Computed values

Formula; Theory; Activation energy (Ea) relative to the adsorbed reactant state [eV]
H-transfer step from adsorbed CCHCCHO to the Ru(101̄1) surface, CCHCCHO* → CCHCCO* + H*; RPBE//rev-vdW-DF2; 0.53